Q: What does r2SCAN give for Rb2IrBr5 (P4/mmm) (remark: doubtful: the cells may be in different spin or electronic states, so their differences needn't come from the stated change)?
A: The D(E) averaged from about 0.2 eV below to about 0.2 eV above EF is 0.669 states/eV per atom.

Task: estimate the rVV10 result for Mn5Si2Al (I4/mmm).
Answer: D(E) averaged from about 0.2 eV below to about 0.2 eV above EF 0.862 states/eV per atom, spin polarisation near the Fermi level -41.46 %, GH 94.54 GPa, modulus of elasticity (Hill average) 246.0 GPa, elastic stiffness constant C11 369.6 GPa and elastic stiffness constant C12 55.42 GPa

Task: estimate the r²SCAN+SOC result for MoSn4C5 (P3m1).
Answer: D(E) averaged from about 0.2 eV below to about 0.2 eV above EF 0.249 states/eV per atom

Task: estimate the PBEsol+SOC result for L12 PtNi3 (Pm-3m) (biaxial ε∥ = -1%, (111) plane).
Answer: D(E) averaged from about 0.2 eV below to about 0.2 eV above EF 1.667 states/eV per atom, largest on-site spin moment 0.613 μ_B and maximum absolute local orbital moment 0.088 μ_B

Q: What does r2SCAN give for TiVSi (P4/nmm)?
A: The D(E) averaged from about 0.2 eV below to about 0.2 eV above EF is 0.535 states/eV per atom.

Q: What does vdW-DF3-opt2 give for Sc2TiCu (P4/mmm) (-1% uniaxial strain along [001])?
A: The D(E) averaged from about 0.2 eV below to about 0.2 eV above EF is 1.125 states/eV per atom, the average vF is 2.501 10⁵ m/s, the E_strain is 0.291 meV per atom and the σ (uniaxial, tension positive) is -0.555 GPa.

Q: What does HSE12 give for Hf4Zr2FeAs2 (Amm2) (under uniaxial strain of -3% in the [010] direction)?
A: The D(E) averaged from about 0.2 eV below to about 0.2 eV above EF is 0.435 states/eV per atom, the E_strain is 11.11 meV per atom and the σ (uniaxial, tension positive) is -6.374 GPa.

Q: What does r2SCAN give for Hf7AlN2 (Fm-3m)?
A: The D(E) averaged from about 0.2 eV below to about 0.2 eV above EF is 0.819 states/eV per atom, the GH is 72.04 GPa, the modulus of elasticity (Hill average) is 187.9 GPa, the elastic stiffness constant C11 is 249.5 GPa, the elastic stiffness constant C12 is 115.0 GPa and the elastic stiffness constant C44 is 75.43 GPa.

Task: estimate the r2SCAN result for YRuPd (Imma).
Answer: D(E) averaged from about 0.2 eV below to about 0.2 eV above EF 0.659 states/eV per atom

Q: What does r2SCAN give for CoMgGe (P4/nmm) (with the lattice vectors of CoGaGe)?
A: The D(E) averaged from about 0.2 eV below to about 0.2 eV above EF is 0.397 states/eV per atom, the spin polarisation near the Fermi level is 37.00 % and the largest on-site spin moment is 0.568 μ_B.

Task: estimate the HSE06 result for Zr2N2Te (P-3m1) (under uniaxial strain of +1.5% in the [11-20] direction).
Answer: D(E) averaged from about 0.2 eV below to about 0.2 eV above EF 0.068 states/eV per atom

Task: estimate the r2SCAN result for CuMoF6 (R-3).
Answer: D(E) averaged from about 0.2 eV below to about 0.2 eV above EF 0.706 states/eV per atom, spin polarisation near the Fermi level 100 % and largest on-site spin moment 1.349 μ_B